Formula & Symmetry & Case & Method & Remark & Result \\
\hline
cubic ordered Al$_{0.75}$In$_{0.25}$Se & Pm$\bar{3}$m, #221 & - & HSE06 hybrid DFT & doubtful & density of states within about 0.2 eV of the Fermi level 0.350 states/eV per atom \\
cubic FeBaO$_3$ & Pm$\bar{3}$m, #221 & -0.75% isotropic strain within the (001) plane & HSE06 hybrid DFT & - & density of states within about 0.2 eV of the Fermi level 0.089 states/eV per atom; spin polarisation near the Fermi level 100 %; largest spin moment on one atom 3.705 μB; energy relative to the unstrained cell 1.188 meV/atom; mean in-plane stress, positive in tension -2.066 GPa \\
tetragonal Al$_2$CuAg & I4/mmm, #139 & - & GGA-PBEsol & - & density of states within about 0.2 eV of the Fermi level 0.378 states/eV per atom; mean Fermi velocity 8.903 10⁵ m/s; Drude plasma energy (mean over directions) 8.186 eV; Drude plasma energy (in the basal plane) 8.124 eV; Drude plasma energy (along c) 8.308 eV; resistivity times mean free path, ρλ (mean over directions) 7.883 10⁻¹⁶ Ω m² \\
monoclinic cobalt monosilicide (CoSi) & C2/m, #12 & - & AM05 & - & density of states within about 0.2 eV of the Fermi level 0.408 states/eV per atom; mean Fermi velocity 2.267 10⁵ m/s \\
NbO2At & Cmcm & - & rVV10 & - & density of states within about 0.2 eV of the Fermi level 0.108 states/eV per atom \\
AuSnSb & P3m1 & at 3 GPa & HSE06 hybrid DFT & - & density of states within about 0.2 eV of the Fermi level 0.367 states/eV per atom; mean Fermi velocity 13.15 10⁵ m/s \\
orthorhombic Ru$_2$Nb$_2$CN$_2$ & Imm2, #44 & - & SG4 & - & density of states within about 0.2 eV of the Fermi level 0.502 states/eV per atom \\
LaCo2B2 & I4/mmm & -3% biaxial strain in the (001) plane & BEEF-vdW & - & density of states within about 0.2 eV of the Fermi level 0.492 states/eV per atom; Drude plasma energy (mean over directions) 3.811 eV; Drude plasma energy (in the basal plane) 3.579 eV; Drude plasma energy (along c) 4.238 eV; resistivity times mean free path, ρλ (mean over directions) 13.38 10⁻¹⁶ Ω m²; resistivity times mean free path, ρλ (in the basal plane) 14.66 10⁻¹⁶ Ω m² \\
tetragonal CuAuZr$_2$ & P4/mmm, #123 & - & HISS+SOC & doubtful: it relaxed to a cell whose proportions differ from the given one's by over 8% & density of states within about 0.2 eV of the Fermi level 0.783 states/eV per atom; mean Fermi velocity 3.252 10⁵ m/s \\
trigonal In$_3$Zn$_2$ & P$\bar{3}$m1, #164 & - & r2SCAN meta-GGA & - & density of states within about 0.2 eV of the Fermi level 0.386 states/eV per atom; Drude plasma energy (mean over directions) 8.570 eV; Drude plasma energy (in the basal plane) 8.030 eV; Drude plasma energy (along c) 9.558 eV; resistivity times mean free path, ρλ (mean over directions) 9.337 10⁻¹⁶ Ω m²; resistivity times mean free path, ρλ (in the basal plane) 10.27 10⁻¹⁶ Ω m² \\
orthorhombic Au$_2$Si & Cmc2$_1$, #36 & - & GGA-PBEsol & - & density of states within about 0.2 eV of the Fermi level 0.138 states/eV per atom; energy relative to the Fm-3m structure 27.15 meV/atom \\
rhombohedral zirconium ditelluride (ZrTe$_2$) & R$\bar{3}$m, #166 & - & rVV10 & - & density of states within about 0.2 eV of the Fermi level 0.303 states/eV per atom; mean Fermi velocity 4.524 10⁵ m/s \\
cubic ZnCoRuHf & F$\bar{4}$3m, #216 & - & PBEsol+SOC & - & density of states within about 0.2 eV of the Fermi level 1.006 states/eV per atom \\
cubic Al$_4$NbZr & F$\bar{4}$3m, #216 & - & DFT-LDA & - & density of states within about 0.2 eV of the Fermi level 0.399 states/eV per atom \\
ZrHf3C4 & Cmmm & on the lattice of ZrTa3C4 & BLYP & - & density of states within about 0.2 eV of the Fermi level 0.135 states/eV per atom \\
monoclinic RhNb & P2/m, #10 & P = 12 GPa & r²SCAN+D3(BJ) & - & density of states within about 0.2 eV of the Fermi level 0.893 states/eV per atom \\
cubic GaCo$_7$ & Fm$\bar{3}$m, #225 & - & HSE06 hybrid DFT & - & density of states within about 0.2 eV of the Fermi level 0.404 states/eV per atom; spin polarisation near the Fermi level -40.75 %; largest spin moment on one atom 1.881 μB \\
trigonal barium disilicide & - & under uniaxial strain of +1.2% in the [0001] direction & WC & - & density of states within about 0.2 eV of the Fermi level 0.357 states/eV per atom; mean Fermi velocity 5.871 10⁵ m/s; energy relative to the unstrained cell 0.663 meV/atom; uniaxial stress, positive in tension 0.700 GPa \\
CoZn3 & I4/mmm & - & optB86b-vdW & - & density of states within about 0.2 eV of the Fermi level 0.570 states/eV per atom; mean Fermi velocity 3.702 10⁵ m/s \\
hexagonal Rh$_5$Mo & P$\bar{6}$2m, #189 & at the lattice parameters of MoPd$_5$ & GGA-PBEsol & - & density of states within about 0.2 eV of the Fermi level 1.200 states/eV per atom; Drude plasma energy (mean over directions) 5.036 eV; Drude plasma energy (in the basal plane) 4.429 eV; Drude plasma energy (along c) 6.071 eV; resistivity times mean free path, ρλ (mean over directions) 7.766 10⁻¹⁶ Ω m²; resistivity times mean free path, ρλ (in the basal plane) 10.67 10⁻¹⁶ Ω m² \\
rhombohedral PdHf$_2$N & R3m, #160 & - & r2SCAN meta-GGA & - & density of states within about 0.2 eV of the Fermi level 0.599 states/eV per atom; mean Fermi velocity 2.995 10⁵ m/s; Drude plasma energy (mean over directions) 3.345 eV; Drude plasma energy (in the basal plane) 3.880 eV; Drude plasma energy (along c) 1.860 eV; resistivity times mean free path, ρλ (mean over directions) 16.42 10⁻¹⁶ Ω m² \\
orthorhombic ordered WSi$_{0.5}$Ge$_{0.5}$ & Cmmm, #65 & - & r²SCAN+rVV10 & - & density of states within about 0.2 eV of the Fermi level 0.623 states/eV per atom; mean Fermi velocity 6.901 10⁵ m/s \\
cubic SnCoSi & F$\bar{4}$3m, #216 & at the lattice parameters of CoAlSi & N12 & - & density of states within about 0.2 eV of the Fermi level 0.339 states/eV per atom; mean Fermi velocity 7.950 10⁵ m/s; largest spin moment on one atom 0.000 μB \\
MnGa & P213 & at 5 GPa & GGA-PBEsol & - & density of states within about 0.2 eV of the Fermi level 0.837 states/eV per atom; spin polarisation near the Fermi level -18.30 %; largest spin moment on one atom 1.856 μB \\